First-principles data

r2SCAN+rVV10 run on self-standing CeO2(110) film of 7 cationic layers derived from the bulk Fm-3m fluorite structure, unpassivated (remark: not checked against measurements; the k-mesh can miss a band edge) finished: mean IE of the two faces = 5.08 eV, electron affinity averaged over both surfaces = 3.32 eV, theoretical energy gap (counting any surface states) = 1.77 eV
r2SCAN+rVV10 on rev-vdW-DF2 geometries run on lone rhenium atom on a free-standing one-layer 1H-TaS2 membrane with one missing S atom in the top face (remark: this method missed its lab check; a second code binds it more weakly; noisy, as this method makes the sheet falsely magnetic) finished: binding strength at the deepest site, measured from the isolated atom (positive if bound) = 5.32 eV, energy of the transition state for crossing the sheet, with the free atom as zero = -2.89 eV
HSE06-D3(BJ)//r2SCAN+rVV10 run on hydroxylated monoclinic HfO2(-111) surface with terminal and bridging OH densities of 2.3 and 2.3 nm⁻², respectively, reaction O-Hf(OMe)3* + H2O → O-Hf(OH)(OMe)2* + MeOH (co-reactant's ligand exchange; following O-H* + Hf(OMe)4 → O-Hf(OMe)3* + MeOH; the grafted Hf is bonded to two O of the surface), 1.31 nm² supercell (remark: r2SCAN+rVV10 missed its lab check on barriers; the barrier may be largely the molecule's release from another site) finished: activation barrier relative to the adsorbed state = 1.10 eV, transition-state energy relative to the separated reactants = -0.15 eV, energy barrier of the reverse surface reaction, from adsorbed products = 0.31 eV, max(E_j − E_i) over all states i and later states j of the reaction path, including the desorbed state = 1.39 eV
LAK run on L12 TaRh3, r2SCAN-relaxed structure finished: resistivity–mean free path product, constant-λ approximation = 10.2 ×10⁻¹⁶ Ω m²
DFT (PBEsol) run on Al at the (21-31) twin boundary in hcp Ru, one solute atom per 0.93 nm² (remark: the same calculation in r2SCAN missed its lab check) finished: lowest segregation energy, referenced to a substitutional site in bulk Ru (negative values favour segregation) = -0.65 eV
scalar-relativistic LDA run on single gas-phase pair of neutral Cr and Pt atoms, lowest-energy state found, with respect to the isolated atoms (remark: not checked against measurements; lacks spin-orbit coupling, which matters here) finished: interatomic potential energy U(r) at r = 1.6 Å = 2.732 eV, interatomic potential energy U(r) at r = 1.8 Å = -2.280 eV, interatomic potential energy U(r) at r = 2 Å = -3.861 eV
DFT (r2SCAN) run on InGaZnO4 in No. 10, Mg(Zn)–W(In) pair, Ga and Zn arranged in rows, +3 charge state, 6-fold oxygen-coordinated In site, bond lengths 2.15 to 2.21 Å (remark: such values missed their lab check, which had only other elements) finished: initial-state In 3d core-level binding energy shift relative to the pristine crystal for an atom 2.9 Å from the defect center = 1.20 eV, initial-state In 3d core-level binding energy shift relative to the pristine crystal for an atom 3.2 Å from the defect center = 1.31 eV, initial-state Zn 2p core-level binding energy shift relative to the pristine crystal for an atom 3.7 Å from the defect center = 0.80 eV, initial-state Zn 2p core-level binding energy shift relative to the pristine crystal for an atom 4.2 Å from the defect center = 0.80 eV, initial-state Ga 2p core-level binding energy shift relative to the pristine crystal for an atom 4.7 Å from the defect center = 0.69 eV, initial-state Ga 2p core-level binding energy shift relative to the pristine crystal for an atom 4.9 Å from the defect center = 0.88 eV
r2SCAN with half a core hole run on a-InGaZnO (In:Ga:Zn = 5:1:3), O atom (neighbours Ga at 1.84 Å (which has 5 O), In at 2.10 Å (5 O), In at 2.11 Å (5 O)), pristine, quenched model 4, 1 eV broadening, energies calibrated against the measured ZnO peak (remark: not checked against measurements; a learned potential made the glass) finished: O K-edge absorption cross section at the 1st of 3 peaks = 0.59 Mb, absolute height of the 2nd of 3 peaks in the oxygen K-edge absorption spectrum = 0.95 Mb, peak absorption cross section σ_peak at the oxygen K edge (3rd peak out of 3) = 1.05 Mb